crystal; case; functional; remark; transition level above valence band of Ge (0/-1) [eV]
interstitial H near the interface of SiO2 on Ge(001); 1.0 Å into the amorphous SiO2 from interface 2, bonded to 1 O at charge +1, bonded to 1 Ge at charge -1; TASK; "one site in one model; a metastable level in HSE06; its rebonding leaves an atom further out short of a bond; the H stays a proton, with its electrons on the stack's own atoms; its depth differs with its charge; the same calculation in HSE06 missed its lab check"; 0.16
Ge dangling bond back-bonded to three Ge atoms near the GeO2/Ge(111) interface; distance from interface 2 into the Ge: 0.8 Å; TASK; "one site in one model; the same calculation in HSE06 failed its lab check on Si and SiC"; 0.04